Calculated properties

[DFT-LDA] cubic ordered AlAs0.25P0.75 (Pm-3m, cubic): excess enthalpy over a mechanical mixture of Fm-3m AlAs and Fm-3m AlP = 14.42 meV per atom, G_VRH = 48.11 GPa, aggregate Young's modulus Y (VRH) = 125.0 GPa, highest zone-center phonon frequency of the computed cell = 299.6 cm-1, Poisson's ratio (Voigt–Reuss–Hill average) = 0.300, longitudinal sound speed in the polycrystalline material = 6.895 km s⁻¹